Calculated properties

Crystal	Case	Functional	Remark	O 1s binding energy shift without final-state effects, relative to the O average in the defect-free film [eV]	Initial-state O 1s core-level shift (CLS) from the same atom's binding energy in the pristine structure [eV]
glassy InGaZnO<sub>4</sub>	O atom (bonded to 2 In and 1 Ga; 2.94 Å from the defect) at an O vacancy holding one H (charge -1; as H on metal; the missing O was bonded to 2 In and 1 Ga; nearest metals Ga at 2.1 Å, Ga at 2.3 Å, In at 2.6 Å, In at 2.8 Å and In at 3.5 Å)	DFT-r2SCAN	not checked against measurements; a learned potential made the glass; it may ionize in a larger cell; metals trap two of the electrons, and in HSE06 such forms are almost never as stable as charge +1; without the cell's charged background, about 0.2 eV higher per unit of positive charge; with the core hole its sign may differ	-0.42	-0.40